DFT results

Within PBE+U linear response, mean field, MnV3O6 [P1] (transition: Curie) is found to have a linear-response mean-field estimate of the Curie point of 259 K.

Within PBE, TaCrSr$_2$O$_6$ [I4/m] is found to have a formation enthalpy of -2.8 eV atom⁻¹.

FeMnCsP$_2$ [Cmme] (transition: Néel) was studied in r²SCAN linear response, where its θ$_{CW}$ (linear response) equals -3025 K, its magnon band width W$_{mag}$ (linear-response method) equals 345 meV and its spin-wave velocity v$_{sw}$ from linear-response theory equals 48.3 km s⁻¹.

Within r²SCAN+U, FeLi$_2$NaF$_6$ [Fm$\bar{3}$m] is found to have a net spin moment of 0.0 Bohr magnetons per atom.

Within r²SCAN+U, PbMnF6 [R-3] is found to have a mean atomic volume of 15 Å3/atom.

Ir$_3$Te$_4$ [R$\bar{3}$m] was studied in r²SCAN+rVV10, where its net spin moment equals 0.0 Bohr magnetons per atom.

AgCdF5 [P-1] was studied in r²SCAN, where its ρ equals 4.76 g/cc, its E$_{hull}$ (compound itself excluded from the hull) equals 52 meV atom⁻¹ and its atomization energy per atom equals 2.90 eV atom⁻¹.

K2Be(SO4)2 [P1] was studied in HSE06, where its calculated min. direct gap equals 6.71 eV, its ρ equals 2.33 g/cc and its E$_{hull}$ (compound itself excluded from the hull) equals 49 meV atom⁻¹.